First-principles data

* RbKRuF6 (P312): DFT-r2SCAN average Rb Bader charge 0.94 e, average K Bader charge 0.91 e, average Ru Bader charge 2.20 e, average F Bader charge -0.68 e
* ordered La<sub>2</sub>Ge<sub>0.5</sub>Si<sub>0.5</sub> (Pmmn): DFT-r2SCAN average La Bader charge 0.92 e, average Ge Bader charge -1.83 e, average Si Bader charge -1.86 e